HSE predicts that HfRh2Zn (No. 123) has a density of states within about 0.2 eV of the Fermi level of 0.110 states/eV per atom.

GGA-PBEsol gives Sc3N2 (No. 164) (+1% isotropic strain within the (0001) plane) a density of states within about 0.2 eV of the Fermi level of 0.310 states/eV per atom, an energy relative to the unstrained cell of 3.075 meV/atom and a mean in-plane stress, positive in tension of 3.492 GPa.

r2SCAN+rVV10 gives Zr3S4Te2 (No. 164) a density of states within about 0.2 eV of the Fermi level of 0.208 states/eV per atom.

r2SCAN+D3(BJ)-ATM gives Pt4Hg (No. 166) a density of states within about 0.2 eV of the Fermi level of 1.254 states/eV per atom.